Calculated properties

At the RPBE//r²SCAN+rVV10 level, the reaction SiCl4(g) → SiCl3* + Cl* (dissociative adsorption) at two neighbouring top atoms (bare C and bare C) on otherwise H-terminated 4H-SiC(000-1) (cell cross-section 0.98 nm² parallel to the surface) (remark: r2SCAN+rVV10 missed its lab check on barriers; a spin crossing wasn't calculated) shows an activation energy from the adsorbed state of 1.29 eV, a TS energy vs. separated reactants of 1.52 eV, a barrier for the reverse reaction of 2.74 eV and an overall activation energy, largest rise from any state to a later one of 1.52 eV.

At the r²SCAN level, C on O's site next to interstitial H in α-Al2O3 (R-3c) (charge +3, C1 symmetry, local vibrational mode: the 4th highest of 4) shows a proportion of the vibrational mode's kinetic energy localised on the carbon of the defect of 0.60, a mode kinetic energy fraction on O at 1.47 Å from the defect's C of 0.21, a mode kinetic energy fraction on O at 1.51 Å from the defect's C of 0.08 and a tilt of the defect C atom's oscillation direction away from the c-axis of 23 deg.

According to rev-vdW-DF2, the reaction cyclo[CH(SiI2)CHCHCHCH]* → (Cp)* + SiI2* on Si-terminated hexagonal MoSi2(10-11) (remark: the surface itself rearranges) has a breaking Si-C bond distance at the TS of 2.45 angstrom, a rigid-slab imaginary frequency at the first-order saddle point, given as a positive number of 196 cm-1, a q_Bader(ads) at the TS of -0.74 e and a ΔE_ZPE‡ for the forward reaction of -0.05 eV.

According to rev-vdW-DF2, substitutional V on the Mo site next to a vacancy of Se in a freestanding 2H-MoSe2 monolayer (remark: such values missed their lab check) has a (+/0) donor level above the valence band of -0.23 eV, a (+/0) donor level below the conduction band of 1.72 eV, a Fermi-level position of the +1/0 charge-state transition, with the vacuum level as zero of -5.76 eV, a (0/−) acceptor level above the valence band of 0.49 eV, a (0/−) acceptor level below the conduction band of 1.00 eV and a Fermi-level position of the 0/-1 charge-state transition, with the vacuum level as zero of -5.04 eV.

At the r²SCAN level, the Al vacancy on fcc Al(331) (in a larger cell of 135 sites, ideal cut) (remark: this method missed its lab check on pure metals' adatoms) shows a hopping barrier along [-110] of 0.56 eV and an activation energy for migration across [-110] of 1.14 eV.

At the r²SCAN level, an O atom (neighbours Ga at 1.83 Å (which has 3 O), In at 2.03 Å (5 O), Zn at 2.10 Å (4 O); 3.14 Å from the defect) at an O vacancy (charge 0; the missing O was bonded to 1 In, 1 Ga and 1 Zn; nearest metals In at 1.6 Å, Ga at 1.7 Å, Zn at 1.8 Å, In at 3.7 Å and Zn at 4.0 Å) in low-density non-crystalline InGaZnO4 (mass density 4.75 g/cm³) (remark: not checked against measurements; a learned potential made the glass; with the core hole its sign may differ) shows an initial-state contribution to the O 1s binding energy shift from the average over O atoms in the defect-free film of -0.29 eV and an O 1s binding energy shift without final-state effects, relative to the same atom in the absence of the defect of 0.24 eV.

According to r²SCAN, La_i in amorphous LaAlO3 (q = +3 e, averaged over the simulation cells) (remark: a learned potential made the glass) has a Bader charge of lanthanum (La) at the saddle point of the diffusion hop of 2.09 e, a total spin magnetic moment at the top of the migration barrier of 0 μ_B, a distance between La and the closest neighboring atom in the activated state of migration of 2.19 angstrom and a saddle-point strain energy of the amorphous network during migration of 8.23 eV.

At the GGA-PBEsol level, a free-standing 0.68 nm thick (111) film of Pt (Fm-3m) (3 atomic layers, 300 K, current along [10-1]) (remark: not checked against measurements) shows a width-normalized ballistic conductance of 16.9 G₀/nm, a ballistic conductance normalised to cross-sectional area of 1.93 ×10¹⁵ S/m², a (G_bal/A)/(G_bal/A)_bulk of 0.901 and a relative conductivity σ/σ_bulk (constant-τ approximation, same τ for both) of 0.725.

At the transition-state theory on RPBE//r²SCAN+rVV10 level, the reaction H* + H* → H2(g) (recombinative desorption) at two neighbouring rebonded atoms at a step's foot (Ge-H and Ge-H) on otherwise Cl-covered Si(001)-2×1 with rebonded SB steps (4.73 nm² cell) (remark: r2SCAN+rVV10 missed its lab check on barriers; a state with two lone dangling bonds may have a lower, spin-polarized form) shows a log10 of the rate constant in s⁻¹ at 400 °C of 4.2, a log10 of the rate constant in s⁻¹ at 600 °C of 6.5, a log10 of the rate constant in s⁻¹ at 800 °C of 8.0 and a log10 of the rate constant in s⁻¹ at 1000 °C of 9.0.

According to B2GP-PLYP-D3(BJ)//ωB97X-D3(BJ), the gas-phase dissociative electron attachment e⁻ + TaCl4(acac) → TaCl4 + acac⁻ (acac: acetylacetonato) (remark: not checked against measurements) has a thermodynamic threshold energy at 0 K of 1.83 eV.

According to rev-vdW-DF2, HCHO* on W(110) (remark: this method missed its lab check on binding energies) has a harmonic-oscillator adsorption free energy at 10 Pa, 200 °C of -1.20 eV, a harmonic-oscillator adsorption free energy at 10 Pa, 300 °C of -0.94 eV and a harmonic-oscillator adsorption free energy at 10 Pa, 400 °C of -0.68 eV.

According to r²SCAN+rVV10, vacancy-compensated Nd-doped Hf0.5Zr0.5O2 (monoclinic, P21/c) with 12.5% Nd on cation sites and 3.12% vacancies on O sites (cell and ions relaxed to zero stress, single Hf14Zr14Nd4O62 SQS cell) (remark: not checked against measurements) has a total energy difference with respect to the polar Pca2_1 polymorph of -7.4 meV per formula unit.

At the transition-state theory on rev-vdW-DF2//r²SCAN+rVV10 level, bis(cyclopentadienyl)ruthenium adsorbed on amorphous Si3N4 with surface densities of 4.3 NH2 and 4.3 NH per nm² (1.16 nm² slab cell, gas phase at 10 Pa) (remark: not checked against measurements; one patch of a glass that a learned potential made; the slab has a lower form) shows a log10 of the equilibrium fractional coverage by the intact molecule at 250 °C, ignoring reactions of -6.8.

According to r²SCAN-D4/SMD//B3LYP-D4, the aqueous cleavage of the Sn-O bond of Sn(OH)3-OZn(OH)(H2O)2 (a cluster model of an oxide of In, Ga, Zn or Sn, such as IGZO or ITO) by HF2⁻ (3 additional explicit waters, etchant concentration 1 mol/L, via initial coordination of the entering group to the metal) (remark: this method missed its lab check; in ωB97M-V/SMD it lies below a neighboring minimum, so is no barrier from that side; includes the metal's uptake of water; the metal may hold too few waters; forms with a further bridge, which can be much lower, were left out) has a ΔG‡(TS2, H transfer) measured from the separated reactants at 25 °C of -99.8 kJ/mol.

According to one-shot HSE06 on r²SCAN+rVV10 orbitals and geometries, a free-standing (10-10) film of 2 cation layers cut from hexagonal (P-3m1) La2O3 (indices in the a, b, c = 3.9, 3.9, 6.1 Å setting, adsorbate-free) (remark: not checked against measurements; it may have no barrier to the lower form; only metastable) has an E_surf (mean of both faces) of 1.23 J m-2 and an energy relative to the bulk hexagonal (P-3m1) phase of 919.4 meV per cation.

According to r²SCAN+rVV10, bis(ethylbenzene)molybdenum adsorbed on a full inhibitor layer of butanal (bound by butanal → C4H7O* + ½ H2; 5.6 per nm²), less one molecule per cell, on bare TiN(100) (1.78 nm² cell) has a minimum molecule–inhibitor H–H distance of 2.08 angstrom, a precursor Mo height above the top non-hydrogen atom of the undisturbed layer of 1.8 angstrom and a net charge of the adsorbed molecule by Bader charge analysis of 0.22 e.

According to PBEsol ΔSCF on r²SCAN+rVV10 geometries, an F atom (bonded to B, and to Hf of the surface) of intact adsorbed BF3 on amorphous HfO2 with 6.7 OH per nm² (coverage 0.84 per nm²) (remark: its lab check passed, but had no case like this; one small patch, and a learned potential made the glass; a bond of the surface opens) has a F 1s binding energy (referenced to the vacuum level of the adsorbate-free surface, calibrated to one measured line) of 690.65 eV.

According to RPBE//rev-vdW-DF2, CH2C(C)O* on Ru(10-11) (remark: the same calculation in rev-vdW-DF2 missed its lab check) has a formation energy w.r.t. CH4(g) + H2O(g) + H2(g) of 4.03 eV.

According to rev-vdW-DF2, SiHOC(CH3)(CHC(CH3)(O)) adsorption on Ni/Si-terminated NiSi(111) (remark: this method missed its lab check) has a formation energy w.r.t. CH4(g) + H2O(g) + SiH4(g) + H2(g) of 2.72 eV.

According to GGA-PBEsol, Mg-Zr co-doped wurtzite AlN with 16.7% Mg and 16.7% Zr on the cation sites ((0001) film, biaxial strain ε = +2%, one Al32Mg8Zr8N48 quasirandom cell, no domain walls) (remark: not checked against measurements) has an elastic tensor component C11 of 271 GPa, an elastic tensor component C12 of 124 GPa, an elastic tensor component C13 of 119 GPa, an elastic tensor component C33 of 159 GPa and an elastic tensor component C44 of 103 GPa.

At the r²SCAN-D4//ωB97X-D3(BJ) level, the gas-phase oxidative addition IrCp + Si2H6 → Ir(SiH3)2Cp (remark: the same calculation in ωB97M-V missed its lab check on transition metals' reaction enthalpies; strong spin-orbit coupling is left out) shows a 298 K reaction enthalpy of -350.9 kJ/mol.

At the r²SCAN+rVV10 level, (Er + Ta)-doped rutile TiO2 (8-f.u. cell, Ti sites substituted with 1 Er and 1 Ta) (stress-free Cm structure, most stable atomic arrangement found) (remark: not checked against measurements) shows an ECoN(Er) of 6, a maximum deviation of erbium from its ideal crystallographic position of 0.01 angstrom, an average bond length dav of Ta of 1.980 angstrom, a smallest nearest-neighbor distance around Ta of 1.943 angstrom, an ECoN(Ta) of 5.9 and a maximum deviation of tantalum from its ideal crystallographic position of 0.09 angstrom.

According to transition-state theory on r²SCAN+rVV10, the etch step (*O)SiF3 + HF(g) → *OH + SiF4(g) (HF breaking the last Si-O back bond; once the site has reacted with 1 HF) on α-quartz SiO2(0001) surface with 9.7 F atoms/nm² (computational cell spanning 1.44 nm² in the surface plane) (remark: this method missed its lab check on barriers) has a log10(r/s⁻¹) for barrier crossing per vacant site from the gas at 1 Torr and 25 °C of -10.4, a log10(r/s⁻¹) for barrier crossing per vacant site from the gas at 1 Torr and 250 °C of -5.2, a log10(r/s⁻¹) for barrier crossing per vacant site from the gas at 1 Torr and 600 °C of -2.3, a log10 k (k in s⁻¹, reaction from the adsorbed state, 25 °C) of -5.9, a log10 k (k in s⁻¹, reaction from the adsorbed state, 250 °C) of 1.2 and a log10 k (k in s⁻¹, reaction from the adsorbed state, 600 °C) of 5.0.

According to ωB97X-D3(BJ), the transition state for the gas-phase addition reaction WO2Cl2 + BH3 → WH(O)(BH2O)Cl2 (reaction step 2 of 2 on the singlet potential energy surface) has a length of the B–H bond that is cleaved in the reaction of 2.26 angstrom, a boron-hydrogen bond order from Mayer analysis for the bond that the reaction breaks of 0.05, a W-H internuclear distance for the bond formed in going from reactants to products of 1.72 angstrom, a Mayer bond order (MBO) of the W–H bond created during the reaction of 0.88, a B-O internuclear distance for the bond formed in going from reactants to products of 1.39 angstrom and a Mayer bond order (MBO) of the B–O bond created during the reaction of 1.05.